DFT results

Calculations on Al1 Fe1 La2 O6 (R3̄, rhombohedral) with CHGNet 0.3.0 (machine-learned potential) yield a lowest optical phonon at the zone centre (negative if imaginary) of -42.86 cm⁻¹.

With PBEsol, we obtain for Ba1 Cd2 Sb2 (P3̄m1, trigonal) a lowest optical phonon at the zone centre (negative if imaginary) of 39.24 cm⁻¹.

With PET-MAD-S 1.6+D3(BJ) (machine-learned potential), we obtain for As1 P1 Pb1 Sn1 (R3m, rhombohedral) (keeping the PbSnPSb lattice) a lowest optical phonon at the zone centre (negative if imaginary) of 37.19 cm⁻¹.

With MACE-MPA-0+D3(BJ) (machine-learned potential), we obtain for Au1 In1 O6 P2 (C2, monoclinic) a lowest optical phonon at the zone centre (negative if imaginary) of -71.24 cm⁻¹.

Calculations on Ga1 In1 Sb2 (P3m1, trigonal) ((0001) in-plane biaxial strain of -1%) with PET-OMat-S (machine-learned potential) yield a lowest optical phonon at the zone centre (negative if imaginary) of 31.32 cm⁻¹.

With PET-OMat-S (machine-learned potential), we obtain for Co3Cu4 (R-3m) a lowest optical phonon at the zone centre (negative if imaginary) of 52.62 cm⁻¹.

With SevenNet-0 (machine-learned potential), we obtain for Al2 Pt1 Rh1 (P4/mmm, tetragonal) (remark: doubtful: it relaxed to a cell whose proportions differ from the given one's by over 8%) a lowest optical phonon at the zone centre (negative if imaginary) of 81.27 cm⁻¹.

With PBEsol, we obtain for In4 S1 Se3 (Pm3̄m, cubic) (under uniaxial strain of +1.5% in the [111] direction) a lowest optical phonon at the zone centre (negative if imaginary) of 32.96 cm⁻¹.